Q: What does r²SCAN+U give for Cs3Mg2PuBr9 [No. 164]?
A: The site moments (Pu) is 5.56 μB.

Task: estimate the r²SCAN+rVV10 result for C13H12N4O2S2 [No. 2].
Answer: electron mass (at 16° from b) 15 m_e, electron mass (at 18° from the normal to the bc plane) 21 m_e and electron mass (at 11° from the normal to the ab plane) 32 m_e

Q: What does r²SCAN+rVV10 give for (SeBr3)(IBr2) [P-1]?
A: The field gradient Vzz (Se) is -23.7 ×10²¹ V/m² and the field gradient's asymmetry (Se) is 0.32.

Task: estimate the DFT-HSE06 result for V3O5F [No. 6].
Answer: calculated least direct gap 1.09 eV

Task: estimate the DFT-r2SCAN result for Au2O3 [Fdd2].
Answer: mean electron effective mass 1.00 electron masses

Q: What does r²SCAN+rVV10 give for Sr2IrCu [R3m]?
A: The interband ε2 (0.5 eV) is 39, the interband ε2 (0.75 eV) is 45, the interband ε2 (1 eV) is 28, the interband ε2 (1.25 eV) is 16, the interband ε2 (1.5 eV) is 13 and the interband ε2 (2 eV) is 11.

Q: What does r²SCAN+U give for CsRbMnF6 [No. 216]?
A: The mean electron effective mass is 6.10 electron masses.

Task: estimate the DFT-HSE06 result for Li3FeO4 [No. 13].
Answer: calculated band gap 2.7 eV